Simulation summary

At the r2SCAN meta-GGA level, BaHfAs₂O₈ (C2/m, No. 12) (external pressure of 8 GPa) shows an ε(0) of 13.7.
According to MS-PBEl, TiRh₄Zn₂Ge (titanium rhodium zinc germanide) (P4/mmm, No. 123) (remark: doubtful: it includes the strain energy of another functional's geometry) has a heat of formation of -0.71 eV/atom.